Computed values

| Crystal | Symmetry | Theory | Result |
|---|---|---|---|
| C4H6O2N2 | P21/c | r2SCAN+rVV10 shifted to the HSE06 gap | refractive index for 589 nm light polarised at an angle of 39° to the a-axis 1.53; principal refractive index at 589 nm (axis inclined 44° to c) 1.73; refractive index for 589 nm light polarised parallel to the b-axis 1.85 |
| ZnGa4Al4 | I4/mmm | r2SCAN | absolute value of eQV_zz/h at the gallium nucleus 6.07 MHz; frequency of the uppermost Ga NQR line 3.10 MHz; Al-site Vzz -0.14 ×10²¹ V/m²; asymmetry parameter of the electric field gradient at Al 0.39; absolute value of eQV_zz/h at the aluminum nucleus 0.508 MHz; frequency of the uppermost Al NQR line 0.148 MHz |
| HfFeCo2 | R-3m | r2SCAN with spin–orbit coupling | orbital magnetic moment of cobalt with spins along c 0.093 Bohr magnetons; orbital moment of Co for a-axis magnetisation 0.090 Bohr magnetons |
| Ba2Au3Sn | Imm2 | r2SCAN | V/N 30.5 Å^3/atom |